First-principles data

We ran HISS on a Si dangling bond (backed by three Si) with added Cl near the interface of HfSiO4 on Si(001) (0.6 Å into the Si from interface 2, the lower (001) face of Si against HfSiO4) (remark: one site in one model; the site was built around H, so may be tight; a lower structure may be missing; not checked against measurements) and found that its passivation energy E_pass vs. molecular Cl2 (E_F = E_v + E_g/2 of Si, exothermic if negative) is -2.65 eV and its ΔE_pass (from HCl, 1/2 H2 released, E_F at Si midgap, negative if exothermic) is -1.63 eV.